β-AuSe
functional: HSE06 + SOC
smallest principal electron effective mass: 0.13 m0
electron effective mass along the heaviest direction: 2.2 m0
electron effective mass mn* (density of states): 0.62 m0
conduction band effective density of states Nc at 300 K: 1.2e+19 cm^-3
mh: 0.34 m0
smallest eigenvalue of the hole effective mass tensor: 0.22 m0

Bi2Se2S in R-3m
functional: HSE06 + SOC
smallest principal electron effective mass: 0.080 m0
electron effective mass along the heaviest direction: 0.24 m0
electron effective mass mn* (density of states): 0.092 m0
conduction band effective density of states Nc at 300 K: 7e+17 cm^-3
mh: 0.18 m0
smallest eigenvalue of the hole effective mass tensor: 0.15 m0